{"compound": "tetragonal Zn2SeS", "space_group": "P-4m2, #115", "system": "temperature: 300", "method": "Boltzmann equation in PET-MAD, on a structure that the potential relaxed and DFT didn't", "mean phonon thermal conductivity κ_ph at room temperature from the Peierls-Boltzmann equation with a learned interatomic potential [W/m·K]": 20.87, "largest principal value of the lattice thermal conductivity tensor at room temperature (machine learning interatomic potential, phonon BTE) [W/m·K]": 21.10, "lowest directional lattice thermal conductivity at room temperature from the Boltzmann transport equation with a machine-learning interatomic potential [W/m·K]": 20.43, "ratio of κ_L along the most conductive direction to that along the least conductive at room temperature (Boltzmann transport, ML interatomic potential)": 1.03, "κ_L,avg (300 K, isotopically pure, BTE, MLIP) [W/m·K]": 21.92, "mean relative phonon linewidth at room temperature (BTE, machine-learning potential) [%]": 1.31}
{"compound": "orthorhombic MgHfSb2O8", "space_group": "Immm, #71", "system": "temperature: 300, grain: 20", "method": "Boltzmann equation in PET-MAD, on a structure that the potential relaxed and DFT didn't", "mean phonon thermal conductivity κ_ph at room temperature from the Peierls-Boltzmann equation with a learned interatomic potential [W/m·K]": 21.42, "largest principal value of the lattice thermal conductivity tensor at room temperature (machine learning interatomic potential, phonon BTE) [W/m·K]": 26.81, "lowest directional lattice thermal conductivity at room temperature from the Boltzmann transport equation with a machine-learning interatomic potential [W/m·K]": 14.34, "ratio of κ_L along the most conductive direction to that along the least conductive at room temperature (Boltzmann transport, ML interatomic potential)": 1.87, "κ_L,avg (300 K, isotopically pure, BTE, MLIP) [W/m·K]": 21.67, "mean relative phonon linewidth at room temperature (BTE, machine-learning potential) [%]": 1.01}
{"compound": "SrThV2O6", "space_group": "P21/m", "system": "temperature: 300", "method": "Boltzmann equation in PET-OMat, on a structure that the potential relaxed and DFT didn't", "mean phonon thermal conductivity κ_ph at room temperature from the Peierls-Boltzmann equation with a learned interatomic potential [W/m·K]": 4.13, "largest principal value of the lattice thermal conductivity tensor at room temperature (machine learning interatomic potential, phonon BTE) [W/m·K]": 5.12, "lowest directional lattice thermal conductivity at room temperature from the Boltzmann transport equation with a machine-learning interatomic potential [W/m·K]": 3.17, "ratio of κ_L along the most conductive direction to that along the least conductive at room temperature (Boltzmann transport, ML interatomic potential)": 1.62, "κ_L,avg (300 K, isotopically pure, BTE, MLIP) [W/m·K]": 4.13, "mean relative phonon linewidth at room temperature (BTE, machine-learning potential) [%]": 2.35}
{"compound": "TlF3", "space_group": "Pnma", "system": "temperature: 300", "method": "Boltzmann equation in PET-MAD, on a structure that the potential relaxed and DFT didn't", "mean phonon thermal conductivity κ_ph at room temperature from the Peierls-Boltzmann equation with a learned interatomic potential [W/m·K]": 2.40, "largest principal value of the lattice thermal conductivity tensor at room temperature (machine learning interatomic potential, phonon BTE) [W/m·K]": 3.02, "lowest directional lattice thermal conductivity at room temperature from the Boltzmann transport equation with a machine-learning interatomic potential [W/m·K]": 2.09, "ratio of κ_L along the most conductive direction to that along the least conductive at room temperature (Boltzmann transport, ML interatomic potential)": 1.44, "κ_L,avg (300 K, isotopically pure, BTE, MLIP) [W/m·K]": 2.40, "mean relative phonon linewidth at room temperature (BTE, machine-learning potential) [%]": 5.21}
{"compound": "Cu5AuO3", "space_group": "P-3m1", "system": "temperature: 300", "method": "Boltzmann equation in PET-MAD, on a structure that the potential relaxed and DFT didn't", "mean phonon thermal conductivity κ_ph at room temperature from the Peierls-Boltzmann equation with a learned interatomic potential [W/m·K]": 2.73, "largest principal value of the lattice thermal conductivity tensor at room temperature (machine learning interatomic potential, phonon BTE) [W/m·K]": 2.77, "lowest directional lattice thermal conductivity at room temperature from the Boltzmann transport equation with a machine-learning interatomic potential [W/m·K]": 2.63, "ratio of κ_L along the most conductive direction to that along the least conductive at room temperature (Boltzmann transport, ML interatomic potential)": 1.05, "κ_L,avg (300 K, isotopically pure, BTE, MLIP) [W/m·K]": 2.79, "mean relative phonon linewidth at room temperature (BTE, machine-learning potential) [%]": 2.66}
{"compound": "orthorhombic Ba2Si5N8", "space_group": "Pmn21, #31", "system": "temperature: 300", "method": "Boltzmann equation in PET-MAD, on a structure that the potential relaxed and DFT didn't", "mean phonon thermal conductivity κ_ph at room temperature from the Peierls-Boltzmann equation with a learned interatomic potential [W/m·K]": 8.90, "κ_L,avg (300 K, isotopically pure, BTE, MLIP) [W/m·K]": 9.01, "mean relative phonon linewidth at room temperature (BTE, machine-learning potential) [%]": 0.74, "off-diagonal fraction κ_OD/κ_L at room temperature (phonon Boltzmann transport, MLFF) [%]": 5.07, "four-phonon scattering fraction for heat-carrying phonons at room temperature (BTE, MLIP) [%]": 3.5, "phonon mean free path at which the normalized cumulative κ_L reaches 0.5 (BTE with an MLFF, T = 300 K) [nm]": 73.9}
{"compound": "rhombohedral Ca2BN2Cl", "space_group": "R-3m, #166", "system": "temperature: 300", "method": "Boltzmann equation in PET-MAD, on a structure that the potential relaxed and DFT didn't", "mean phonon thermal conductivity κ_ph at room temperature from the Peierls-Boltzmann equation with a learned interatomic potential [W/m·K]": 7.22, "largest principal value of the lattice thermal conductivity tensor at room temperature (machine learning interatomic potential, phonon BTE) [W/m·K]": 8.28, "lowest directional lattice thermal conductivity at room temperature from the Boltzmann transport equation with a machine-learning interatomic potential [W/m·K]": 5.10, "ratio of κ_L along the most conductive direction to that along the least conductive at room temperature (Boltzmann transport, ML interatomic potential)": 1.62, "κ_L,avg (300 K, isotopically pure, BTE, MLIP) [W/m·K]": 7.42, "mean relative phonon linewidth at room temperature (BTE, machine-learning potential) [%]": 1.46}
{"compound": "rhombohedral MgZrN2", "space_group": "R-3m, #166", "system": "temperature: 300", "method": "Boltzmann equation in PET-MAD, on a structure that the potential relaxed and DFT didn't", "mean phonon thermal conductivity κ_ph at room temperature from the Peierls-Boltzmann equation with a learned interatomic potential [W/m·K]": 16.11, "largest principal value of the lattice thermal conductivity tensor at room temperature (machine learning interatomic potential, phonon BTE) [W/m·K]": 18.47, "lowest directional lattice thermal conductivity at room temperature from the Boltzmann transport equation with a machine-learning interatomic potential [W/m·K]": 11.39, "ratio of κ_L along the most conductive direction to that along the least conductive at room temperature (Boltzmann transport, ML interatomic potential)": 1.62, "κ_L,avg (300 K, isotopically pure, BTE, MLIP) [W/m·K]": 16.67, "mean relative phonon linewidth at room temperature (BTE, machine-learning potential) [%]": 1.89}
{"compound": "orthorhombic PaVO5", "space_group": "Pbcm, #57", "system": "temperature: 300", "method": "Boltzmann equation in PET-OMat, on a structure that the potential relaxed and DFT didn't", "mean phonon thermal conductivity κ_ph at room temperature from the Peierls-Boltzmann equation with a learned interatomic potential [W/m·K]": 5.77, "largest principal value of the lattice thermal conductivity tensor at room temperature (machine learning interatomic potential, phonon BTE) [W/m·K]": 6.67, "lowest directional lattice thermal conductivity at room temperature from the Boltzmann transport equation with a machine-learning interatomic potential [W/m·K]": 4.76, "ratio of κ_L along the most conductive direction to that along the least conductive at room temperature (Boltzmann transport, ML interatomic potential)": 1.40, "κ_L,avg (300 K, isotopically pure, BTE, MLIP) [W/m·K]": 5.80, "mean relative phonon linewidth at room temperature (BTE, machine-learning potential) [%]": 2.19}
{"compound": "CdIn3SnP5", "space_group": "P1", "system": "temperature: 300", "method": "Boltzmann equation in PET-MAD, on a structure that the potential relaxed and DFT didn't", "mean phonon thermal conductivity κ_ph at room temperature from the Peierls-Boltzmann equation with a learned interatomic potential [W/m·K]": 26.11, "largest principal value of the lattice thermal conductivity tensor at room temperature (machine learning interatomic potential, phonon BTE) [W/m·K]": 26.80, "lowest directional lattice thermal conductivity at room temperature from the Boltzmann transport equation with a machine-learning interatomic potential [W/m·K]": 25.16, "ratio of κ_L along the most conductive direction to that along the least conductive at room temperature (Boltzmann transport, ML interatomic potential)": 1.07, "κ_L,avg (300 K, isotopically pure, BTE, MLIP) [W/m·K]": 26.96, "mean relative phonon linewidth at room temperature (BTE, machine-learning potential) [%]": 0.39}
{"compound": "trigonal Li2CaO2", "space_group": "P-3m1, #164", "system": "temperature: 300", "method": "Boltzmann equation in PET-MAD, on a structure that the potential relaxed and DFT didn't", "mean phonon thermal conductivity κ_ph at room temperature from the Peierls-Boltzmann equation with a learned interatomic potential [W/m·K]": 10.83, "largest principal value of the lattice thermal conductivity tensor at room temperature (machine learning interatomic potential, phonon BTE) [W/m·K]": 11.23, "lowest directional lattice thermal conductivity at room temperature from the Boltzmann transport equation with a machine-learning interatomic potential [W/m·K]": 10.04, "ratio of κ_L along the most conductive direction to that along the least conductive at room temperature (Boltzmann transport, ML interatomic potential)": 1.12, "κ_L,avg (300 K, isotopically pure, BTE, MLIP) [W/m·K]": 11.00, "mean relative phonon linewidth at room temperature (BTE, machine-learning potential) [%]": 2.43}
{"compound": "YBO3", "space_group": "C2/c", "system": "temperature: 300", "method": "Boltzmann equation in PET-MAD, on a structure that the potential relaxed and DFT didn't", "mean phonon thermal conductivity κ_ph at room temperature from the Peierls-Boltzmann equation with a learned interatomic potential [W/m·K]": 6.38, "largest principal value of the lattice thermal conductivity tensor at room temperature (machine learning interatomic potential, phonon BTE) [W/m·K]": 7.26, "lowest directional lattice thermal conductivity at room temperature from the Boltzmann transport equation with a machine-learning interatomic potential [W/m·K]": 5.79, "ratio of κ_L along the most conductive direction to that along the least conductive at room temperature (Boltzmann transport, ML interatomic potential)": 1.25, "κ_L,avg (300 K, isotopically pure, BTE, MLIP) [W/m·K]": 6.39, "mean relative phonon linewidth at room temperature (BTE, machine-learning potential) [%]": 1.70}
{"compound": "cubic ruthenium ditelluride (RuTe2)", "space_group": "Pa-3, #205", "system": "temperature: 300", "method": "Boltzmann equation in PET-MAD, on a structure that the potential relaxed and DFT didn't", "mean phonon thermal conductivity κ_ph at room temperature from the Peierls-Boltzmann equation with a learned interatomic potential [W/m·K]": 13.65, "largest principal value of the lattice thermal conductivity tensor at room temperature (machine learning interatomic potential, phonon BTE) [W/m·K]": 13.65, "lowest directional lattice thermal conductivity at room temperature from the Boltzmann transport equation with a machine-learning interatomic potential [W/m·K]": 13.65, "ratio of κ_L along the most conductive direction to that along the least conductive at room temperature (Boltzmann transport, ML interatomic potential)": 1.00, "κ_L,avg (300 K, isotopically pure, BTE, MLIP) [W/m·K]": 15.02, "mean relative phonon linewidth at room temperature (BTE, machine-learning potential) [%]": 0.31}
{"compound": "FeRuP8", "space_group": "P2/m", "system": "temperature: 300", "method": "Boltzmann equation in PET-MAD, on a structure that the potential relaxed and DFT didn't", "mean phonon thermal conductivity κ_ph at room temperature from the Peierls-Boltzmann equation with a learned interatomic potential [W/m·K]": 29.76, "largest principal value of the lattice thermal conductivity tensor at room temperature (machine learning interatomic potential, phonon BTE) [W/m·K]": 32.08, "lowest directional lattice thermal conductivity at room temperature from the Boltzmann transport equation with a machine-learning interatomic potential [W/m·K]": 26.44, "ratio of κ_L along the most conductive direction to that along the least conductive at room temperature (Boltzmann transport, ML interatomic potential)": 1.21, "κ_L,avg (300 K, isotopically pure, BTE, MLIP) [W/m·K]": 30.57, "mean relative phonon linewidth at room temperature (BTE, machine-learning potential) [%]": 0.40}
{"compound": "triclinic zinc molybdate (ZnMoO4)", "space_group": "P-1, #2", "system": "temperature: 300", "method": "Boltzmann equation in PET-MAD, on a structure that the potential relaxed and DFT didn't", "mean phonon thermal conductivity κ_ph at room temperature from the Peierls-Boltzmann equation with a learned interatomic potential [W/m·K]": 1.06, "largest principal value of the lattice thermal conductivity tensor at room temperature (machine learning interatomic potential, phonon BTE) [W/m·K]": 1.23, "lowest directional lattice thermal conductivity at room temperature from the Boltzmann transport equation with a machine-learning interatomic potential [W/m·K]": 0.86, "ratio of κ_L along the most conductive direction to that along the least conductive at room temperature (Boltzmann transport, ML interatomic potential)": 1.43, "κ_L,avg (300 K, isotopically pure, BTE, MLIP) [W/m·K]": 1.06, "mean relative phonon linewidth at room temperature (BTE, machine-learning potential) [%]": 6.87}
{"compound": "cubic ZnV2O4", "space_group": "Fd-3m, #227", "system": "temperature: 300", "method": "Boltzmann equation in PET-OMat, on a structure that the potential relaxed and DFT didn't", "mean phonon thermal conductivity κ_ph at room temperature from the Peierls-Boltzmann equation with a learned interatomic potential [W/m·K]": 17.64, "largest principal value of the lattice thermal conductivity tensor at room temperature (machine learning interatomic potential, phonon BTE) [W/m·K]": 17.64, "lowest directional lattice thermal conductivity at room temperature from the Boltzmann transport equation with a machine-learning interatomic potential [W/m·K]": 17.64, "ratio of κ_L along the most conductive direction to that along the least conductive at room temperature (Boltzmann transport, ML interatomic potential)": 1.00, "κ_L,avg (300 K, isotopically pure, BTE, MLIP) [W/m·K]": 17.93, "mean relative phonon linewidth at room temperature (BTE, machine-learning potential) [%]": 1.34}
{"compound": "hexagonal aluminum nitride (AlN)", "space_group": "P63mc, #186", "system": "temperature: 300, grain: 20", "experiment": "AlN (wurtzite, P63mc): thermal conductivity 180 W/(m K) (ceramic)", "method": "Boltzmann equation in PET-MAD, on a structure that the potential relaxed and DFT didn't", "mean phonon thermal conductivity κ_ph at room temperature from the Peierls-Boltzmann equation with a learned interatomic potential [W/m·K]": 285.11, "largest principal value of the lattice thermal conductivity tensor at room temperature (machine learning interatomic potential, phonon BTE) [W/m·K]": 287.22, "lowest directional lattice thermal conductivity at room temperature from the Boltzmann transport equation with a machine-learning interatomic potential [W/m·K]": 280.88, "ratio of κ_L along the most conductive direction to that along the least conductive at room temperature (Boltzmann transport, ML interatomic potential)": 1.02, "κ_L,avg (300 K, isotopically pure, BTE, MLIP) [W/m·K]": 285.39, "mean relative phonon linewidth at room temperature (BTE, machine-learning potential) [%]": 0.20}
{"compound": "tetragonal BeWOF4", "space_group": "P4/n, #85", "system": "temperature: 300", "method": "Boltzmann equation in PET-OMat, on a structure that the potential relaxed and DFT didn't", "mean phonon thermal conductivity κ_ph at room temperature from the Peierls-Boltzmann equation with a learned interatomic potential [W/m·K]": 4.39, "largest principal value of the lattice thermal conductivity tensor at room temperature (machine learning interatomic potential, phonon BTE) [W/m·K]": 5.58, "lowest directional lattice thermal conductivity at room temperature from the Boltzmann transport equation with a machine-learning interatomic potential [W/m·K]": 3.79, "ratio of κ_L along the most conductive direction to that along the least conductive at room temperature (Boltzmann transport, ML interatomic potential)": 1.47, "κ_L,avg (300 K, isotopically pure, BTE, MLIP) [W/m·K]": 4.40, "mean relative phonon linewidth at room temperature (BTE, machine-learning potential) [%]": 2.33}
{"compound": "monoclinic samarium disulfide (SmS2)", "space_group": "C2/m, #12", "system": "temperature: 300", "method": "Boltzmann equation in PET-OMat, on a structure that the potential relaxed and DFT didn't", "mean phonon thermal conductivity κ_ph at room temperature from the Peierls-Boltzmann equation with a learned interatomic potential [W/m·K]": 5.71, "largest principal value of the lattice thermal conductivity tensor at room temperature (machine learning interatomic potential, phonon BTE) [W/m·K]": 6.77, "lowest directional lattice thermal conductivity at room temperature from the Boltzmann transport equation with a machine-learning interatomic potential [W/m·K]": 5.16, "ratio of κ_L along the most conductive direction to that along the least conductive at room temperature (Boltzmann transport, ML interatomic potential)": 1.31, "κ_L,avg (300 K, isotopically pure, BTE, MLIP) [W/m·K]": 5.84, "mean relative phonon linewidth at room temperature (BTE, machine-learning potential) [%]": 1.74}
{"compound": "Be2SiO4", "space_group": "R-3", "system": "temperature: 300, grain: 20", "method": "Boltzmann equation in PET-MAD, on a structure that the potential relaxed and DFT didn't", "mean phonon thermal conductivity κ_ph at room temperature from the Peierls-Boltzmann equation with a learned interatomic potential [W/m·K]": 59.87, "largest principal value of the lattice thermal conductivity tensor at room temperature (machine learning interatomic potential, phonon BTE) [W/m·K]": 81.11, "lowest directional lattice thermal conductivity at room temperature from the Boltzmann transport equation with a machine-learning interatomic potential [W/m·K]": 49.25, "ratio of κ_L along the most conductive direction to that along the least conductive at room temperature (Boltzmann transport, ML interatomic potential)": 1.65, "κ_L,avg (300 K, isotopically pure, BTE, MLIP) [W/m·K]": 60.39, "mean relative phonon linewidth at room temperature (BTE, machine-learning potential) [%]": 0.30}
{"compound": "monoclinic CaHfW2N6", "space_group": "C2/c, #15", "system": "temperature: 300", "method": "Boltzmann equation in PET-MAD, on a structure that the potential relaxed and DFT didn't", "mean phonon thermal conductivity κ_ph at room temperature from the Peierls-Boltzmann equation with a learned interatomic potential [W/m·K]": 4.28, "largest principal value of the lattice thermal conductivity tensor at room temperature (machine learning interatomic potential, phonon BTE) [W/m·K]": 5.80, "lowest directional lattice thermal conductivity at room temperature from the Boltzmann transport equation with a machine-learning interatomic potential [W/m·K]": 3.45, "ratio of κ_L along the most conductive direction to that along the least conductive at room temperature (Boltzmann transport, ML interatomic potential)": 1.68, "κ_L,avg (300 K, isotopically pure, BTE, MLIP) [W/m·K]": 4.29, "mean relative phonon linewidth at room temperature (BTE, machine-learning potential) [%]": 2.12}
{"compound": "Mg2InTaO6", "space_group": "R3", "system": "temperature: 300", "method": "Boltzmann equation in PET-MAD, on a structure that the potential relaxed and DFT didn't", "mean phonon thermal conductivity κ_ph at room temperature from the Peierls-Boltzmann equation with a learned interatomic potential [W/m·K]": 8.73, "largest principal value of the lattice thermal conductivity tensor at room temperature (machine learning interatomic potential, phonon BTE) [W/m·K]": 9.67, "lowest directional lattice thermal conductivity at room temperature from the Boltzmann transport equation with a machine-learning interatomic potential [W/m·K]": 8.26, "ratio of κ_L along the most conductive direction to that along the least conductive at room temperature (Boltzmann transport, ML interatomic potential)": 1.17, "κ_L,avg (300 K, isotopically pure, BTE, MLIP) [W/m·K]": 8.75, "mean relative phonon linewidth at room temperature (BTE, machine-learning potential) [%]": 1.65}
{"compound": "triclinic K2Ba4Sn7Sb2O24", "space_group": "P-1, #2", "system": "temperature: 300", "method": "Boltzmann equation in PET-MAD, on a structure that the potential relaxed and DFT didn't", "mean phonon thermal conductivity κ_ph at room temperature from the Peierls-Boltzmann equation with a learned interatomic potential [W/m·K]": 3.34, "largest principal value of the lattice thermal conductivity tensor at room temperature (machine learning interatomic potential, phonon BTE) [W/m·K]": 4.82, "lowest directional lattice thermal conductivity at room temperature from the Boltzmann transport equation with a machine-learning interatomic potential [W/m·K]": 1.80, "ratio of κ_L along the most conductive direction to that along the least conductive at room temperature (Boltzmann transport, ML interatomic potential)": 2.68, "κ_L,avg (300 K, isotopically pure, BTE, MLIP) [W/m·K]": 3.37, "mean relative phonon linewidth at room temperature (BTE, machine-learning potential) [%]": 1.83}
{"compound": "tetragonal ZnMn2WN4", "space_group": "I-4, #82", "system": "temperature: 300", "method": "Boltzmann equation in PET-OMat, on a structure that the potential relaxed and DFT didn't", "remark": "without scattering by spins", "mean phonon thermal conductivity κ_ph at room temperature from the Peierls-Boltzmann equation with a learned interatomic potential [W/m·K]": 11.36, "largest principal value of the lattice thermal conductivity tensor at room temperature (machine learning interatomic potential, phonon BTE) [W/m·K]": 11.42, "lowest directional lattice thermal conductivity at room temperature from the Boltzmann transport equation with a machine-learning interatomic potential [W/m·K]": 11.24, "ratio of κ_L along the most conductive direction to that along the least conductive at room temperature (Boltzmann transport, ML interatomic potential)": 1.02, "κ_L,avg (300 K, isotopically pure, BTE, MLIP) [W/m·K]": 11.51, "κ_lat (a axis, 300 K, MLIP-BTE) [W/m·K]": 11.42}